First-principles data

According to DFT (r2SCAN), MgPd$_{2}$Al (space group I4/mmm) has an enthalpy of formation of -0.8 eV per atom.
According to DFT (r2SCAN), Tm$_{2}$Ge$_{2}$O$_{7}$ (space group Fd$\bar{3}$m) has a density of 8.36 g/cc.
According to DFT (r2SCAN), Ba4Al6O12(O2) (space group Fmm2) has an enthalpy of formation of -3.1 eV per atom.
At the r2SCAN+U+rVV10 level, the (223) surface of CaTi4O8 (space group P-1) shows a surface energy of 1.0 J/m².